Simulation summary

Formula & System & Method & Remark & Energy of the transition state relative to the gas-phase reactant [eV] \\
\hline
elementary step Mo(C₆H₆)(CO)₃* → Mo(CO)₃* + C₆H₆* on Mo(110) at an O precoverage of 11.4 nm⁻² & 1.75 nm² cell & optB88-vdW//rev-vdW-DF2 & the same calculation in rev-vdW-DF2 missed its lab check on clean surfaces' barriers; the layer has a lower arrangement that the search missed; the surface itself rearranges; the layer rearranges into a higher form than its reference, and a lower one may exist; only an estimate, as no saddle converged & 0.59 \\
reaction Si(CH3)3(OC(CF3)(CHC(CF3)(O)))* → hfac* + Si(CH3)3* on Ir(111) & hfac: hexafluoroacetylacetonate & RPBE//rev-vdW-DF2 & - & 2.07 \\
reaction Ru(C2H5)Cp(CO)2* → Ru(cyclo[CCHCHCHCH])(C2H5)(CO)2* + H* on Ru(0001) precovered with 10.1 O per nm² & surface cell area 1.59 nm² & RPBE//rev-vdW-DF2 & any barrier to entering the layer is left out & 1.82 \\
surface reaction HCOOH_ads → HCOO_ads + H_ads on Rh(111) with 9.9 × 10¹⁴ cm⁻² of preadsorbed CO & surface cell area 1.01 nm² & rev-vdW-DF2 & this method missed its lab check on clean surfaces' barriers; the barrier may be too high, as the path starts above the reactants' lowest state; any barrier to entering the layer is left out & 0.09 \\